First-principles data

1. cubic CoAl (cobalt monoaluminide) in Pm-3m, No. 221, in compression along [110], other stresses relaxed: DFT-r2SCAN (remark: run without spin, though a magnetic state lies lower at the highest stress) Co–Co bond length (most elongated bond, 10% compressive strain) 3.017 angstrom, Co–Co bond length (most elongated bond, 12% compressive strain) 3.097 angstrom, Co–Co bond length (most elongated bond, 13% compressive strain) 3.143 angstrom, Co–Co bond length (most elongated bond, 14% compressive strain) 3.190 angstrom